r2SCAN molecular dynamics run on originally bare monoclinic HfO2(-111) to which HCl has been added at 0.8 per nm², recoil ejection of HfCl from the surface, outward-normal kick to the whole HfCl group incl. shared ligands, 6 Hf-O and 2 Cl-Hf bonds to the surface, Hf 1.82 Å below the highest atom, 1.31 nm² cell, 0 K, one trajectory, 22.91 eV recoil, departing fragment = kicked atoms plus ligands that stayed on them, minus any that broke away finished: kinetic energy of the departing fragment along the normal (at 112.3 fs) = 4.76 eV, kinetic energy of the departing fragment along the normal (at 136.3 fs) = 4.48 eV, kinetic energy of the departing fragment along the normal (at 161.8 fs) = 3.54 eV, kinetic energy of the departing fragment along the normal (at 193.3 fs) = 2.14 eV, kinetic energy of the departing fragment along the normal (at 232.3 fs) = 1.74 eV, kinetic energy of the departing fragment along the normal (at 269.8 fs) = 1.66 eV
r2SCAN molecular dynamics run on initially bare MgO(100), with O replaced by 2 F at 8.5 per nm², recoil ejection of MgF from the surface, kick along the outward normal to the group MgF as a whole with ligands that it shared with its neighbours, which has 3 Mg-F, 1 Mg-O and 1 F-Mg bonds to the surface and whose Mg is outermost, 1.41 nm² cell at 0 K, one trajectory after a recoil of 9.7 eV, the departing fragment being the kicked atoms with any ligands that hung on them, less any that have broken away finished: kinetic energy of the departing fragment along the normal (at 8.3 fs) = 8.48 eV, kinetic energy of the departing fragment along the normal (at 17.18 fs) = 6.66 eV, kinetic energy of the departing fragment along the normal (at 26.19 fs) = 5.03 eV, kinetic energy of the departing fragment along the normal (at 37.92 fs) = 3.39 eV, kinetic energy of the departing fragment along the normal (at 53.57 fs) = 1.79 eV, kinetic energy of the departing fragment along the normal (at 74.62 fs) = 1.12 eV